DFT results

| compound | space group | system | method | remark | CBM effective mass [m0] |
|---|---|---|---|---|---|
| CdZn2S2Te | P3m1 | - | r2SCAN+D3(BJ) | - | 0.16 |
| Sn2HfSiO6 | R3 | - | optB88-vdW | - | 0.97 |
| MgCd4O5 | I-4 | - | DFT-PBEsol | doubtful: the gap is so narrow that the bands may be inverted | 0.06 |
| AlB2P2As | I-4m2 | - | MVS | doubtful | 0.34 |
| ordered Sr3Sn0.5Ge0.5O | Imm2 | - | DFT-HSE06 | - | 0.11 |
| zirconium trisulfide | P2_1/m | - | r2SCAN+D3(BJ) | - | 0.80 |
| Lu2Zr2O7 | C2/m | - | DFT-r2SCAN | - | 0.50 |
| Sr2ScBiO6 | P2_1/c | - | HISS+SOC | doubtful | 0.64 |
| InAl3GaBP6 | Cm | - | r2SCAN-L | - | 0.30 |
| CuP2BiSe6 | R-3 | - | vdW-DF-cx | - | 0.20 |
| HfSnO4 | I4_1/amd | - | DFT-r2SCAN | - | 0.38 |
| Cu2ZnBr4 | I-42m | - | DFT-r2SCAN | - | 0.27 |
| Hg2Zn3S5 | Imm2 | - | DFT-r2SCAN | - | 0.13 |
| Ag2GeS2Te | Imm2 | - | DFT-r2SCAN | - | 0.10 |
| ordered Ba0.5Sr0.5AgSbSe3 | Pm | - | DFT-PBEsol | - | 0.24 |
| Sn3Pt2S10 | C2/m | - | HSE06+D3(BJ) | - | 0.73 |
| BaCdOS | P6_3mc | - | r2SCAN+D3(BJ) | - | 0.27 |
| Mg2Sn3O8 | C2/m | - | WC | - | 0.27 |
| SrGeSe3 | C2/m | - | DFT-r2SCAN | - | 0.25 |
| Hf2TiSnS8 | C2/m | ultrathin sheet, 1 ML | DFT-r2SCAN | - | 0.43 |
| ordered RbKAgAs0.25P0.75 | Cm | - | DFT-r2SCAN | - | 0.40 |
| ordered ZnSn0.25Si0.75P2 | C2 | - | DFT-PBEsol | doubtful | 0.43 |
| Ge2ZrF8 | C2/m | - | rev-vdW-DF2 | doubtful | 1.34 |
| Rb2CaSn2Se4 | C2/m | - | DFT-PBEsol | - | 0.29 |
| Zn3TlInSe6 | R3 | - | DFT-PBEsol | - | 0.06 |
| lead(II) oxide | P6_3mc | ultrathin sheet, 1 ML | HISS | - | 0.55 |
| ordered MoS0.5SeTe0.5 | C2/m | - | MGGAC | - | 0.74 |
| CdHgMg2SSe3 | Cm | - | DFT-PBEsol | - | 0.10 |
| HfRe2S3Se2Te | Cm | - | r2SCAN+rVV10 | - | 1.21 |
| KTlCdSnTe4 | I222 | - | DFT-HSE06 | - | 0.31 |
| Al2NP | P1 | - | DFT-r2SCAN | - | 0.41 |
| AlGeTe3 | P-31m | ultrathin sheet, 2 monolayers | r2SCAN-L | - | 0.25 |